At the MN15-L level, BaCdAsF [P4/nmm, tetragonal] shows a harmonic average of the effective mass of holes over crystal directions of 0.427 m_e.
At the r2SCAN level, RuPdNi2B2 [Fmm2, orthorhombic] ((010) plane strained biaxially by -0.8%) shows a strain energy of 1.669 meV/atom and a mean biaxial stress (tension positive) of -3.384 GPa.
At the PBEsol level, Sc2PdZn [Fm-3m, cubic] (remark: doubtful: differences from other cells or methods may come from unequal k-meshes, smearings or other settings; without LO-TO splitting) shows a highest-frequency Γ mode without LO–TO splitting of 229 cm^-1.
At the PBEsol level, Zr2Ir2Cu [C2/c, monoclinic] (remark: without LO-TO splitting) shows a highest-frequency Γ mode without LO–TO splitting of 253 cm^-1.
At the r2SCAN level, SrZrSe3 [Pnma] shows a conduction-band effective mass of 0.55 m_e.
At the r2SCAN level, PbSnO3 [Pnma, orthorhombic] (at 6 GPa) shows a density of 9.514 g/cm3, an avg. NN distance rNN of 2.137 Å and a shortest distance between lead and a neighbouring atom of 2.516 Å. In the lab, PbSnO3 (phase not stated) at ambient pressure shows a density of 8.1 g/cm³.
At the AM05 level, ZrRuCoMg [F-43m, cubic] shows a N(E) within ~0.2 eV of EF of 0.808 states/eV per atom and a ⟨vF⟩ of 3.581 10⁵ m/s.
At the r2SCAN level, Nb2RuCo3 [R-3m] shows a volume of 13.2 Å3/atom.
According to PBEsol, Ru3Co3Ni [I4mm, tetragonal] has a volume of 11.7 Å3/atom.
According to PET-OMat-S (machine-learned potential), Sr3Hg2P4 [C2/m] (+2% biaxial strain in the (010) plane) has a strain energy of 5.216 meV/atom and a mean biaxial stress (tension positive) of 1.589 GPa.
At the PBEsol level, Ba3Cu6SiGe2 [C2/m, monoclinic] (ordered, space group C2/m, 56% unlike pairs) shows a calculated band gap of 0.00 eV.
At the PBEsol level, Sc3CoPt2 [P4/mmm, tetragonal] ((001) plane strained biaxially by +1.5%) shows a strain perpendicular to the (001) plane of -1.762 %.
According to HSE06, LaRuMnSi2 [C2, monoclinic] (remark: doubtful: it includes the strain energy of another functional's geometry) has a total energy with respect to the I-4m2-ordered phase of 11.70 meV/atom.
At the r2SCAN level, NbV4Co [F-43m, cubic] shows a calculated band gap of 0.00 eV.
According to r2SCAN, MgGa2SnN4 [Pmm2, orthorhombic] has a ΘD (elastic) of 548.5 K.
According to EV93, ZnGeP2 [Pmm2] has a calculated band gap of 0.57 eV. As measured, ZnGeP2 (chalcopyrite, I-42d) has a band gap of 2.2 eV (0 K, direct).